Calculated properties

| compound | symmetry | system | method | remark | A_iso(¹⁷⁷Hf) [MHz] | axial part (A∥ − A_iso)/2 of the ¹⁷⁷Hf hyperfine tensor [MHz] |
|---|---|---|---|---|---|---|
| polar orthorhombic hafnium dioxide | #29 | Mg_{Hf}–Mg_{Hf} complex, charge -1, spin 1/2, about C1 symmetry, nucleus: Hf with 7 O at 2.06 to 2.28 Å, 4.14 Å from the atom with the most spin | PBEsol on HSE06 geometries | this charge is never the stable one; the electron may be partly the host's own; the isotropic part lacks core polarization | 0.91 | 0.96 |